Within HSE06 on r2SCAN geometries, a Zn atom (bonded to 5 O at 2.01 to 2.17 Å) in In-Ga-Zn oxide (amorphous, 5:1:6 metal atomic ratio) (defect-free, melt-quenched sample 4) (remark: such values missed their lab check; a learned potential made the glass) is found to have a ⁶⁷Zn quadrupole coupling C_Q (eQV_zz/h) of 17.2 MHz.
H at a vacancy trap on the N sublattice of hexagonal TaN in P-62m (H adjacent to 5 Ta and 2 N) was studied in r2SCAN+rVV10 on rescaled r2SCAN geometries (remark: not checked against measurements), where its Eb of interstitial H to the vacancy (no ZPE, Eb > 0 for attraction) equals 0.73 eV and its Eb(H–vacancy) for interstitial H (positive = bound, incl. r²SCAN ZPE) equals 0.79 eV.